carbon impurity at the (11-22)[1-100] symmetric tilt boundary in hexagonal close-packed ruthenium, most stable site, solute coverage of 1 atom per 0.95 nm² | r2SCAN | distance from the C solute to the nearest Ru atom 2.06 angstrom | Q_Bader(C solute) -0.85 e | Voronoi cell volume of the C solute 8.6 Å3
C at the coincidence boundary between Ru (0001) and TiN (001), ground-state solute site, one solute per 1.01 nm² of interface, lattice-matched at 16:11 surface cells with a 4.3° twist, TiN strained by 3.1% and -0.2% | r2SCAN (remark: an idealized interface, with no sites tried inside the TiN) | distance from the C solute to the nearest Ru atom 1.98 angstrom | Q_Bader(C solute) -0.90 e | Voronoi cell volume of the C solute 8.4 Å3
C at the coincidence interface of Ru(0001) with two sheets of graphene, most stable site, one solute atom per 0.82 nm², matched at 13:16 surface cells, rotated by 13.9°, graphene strained by -1% and -1% | r2SCAN+rVV10 (remark: an idealized interface, with no sites tried inside the graphene) | distance from the C solute to the nearest Ru atom 1.94 angstrom | Q_Bader(C solute) -0.85 e | Hirshfeld magnetic moment of the C solute 0.00 μ_B | Voronoi cell volume of the C solute 8.1 Å3